vanadium aluminum oxide V₂AlO₄ in I4₁/amd, biaxially strained by -1.5% in the (001) plane; DFT (PBE); strain component in the direction normal to (001) 1.363 %
barium ruthenium tantalum oxide Ba₂RuTaO₆ in P4/mmm; DFT (PBE); maximum spin magnetic moment on a single atom 0.789 μ_B
hafnium zirconium niobium nitride Hf₂Zr₂NbN₅ in I4/mmm; DFT (PBE); mean atomic volume 11.7 A^3/atom
Sc2PtCdZn2 in Amm2; DFT (PBEsol); mean atomic volume 17.3 A^3/atom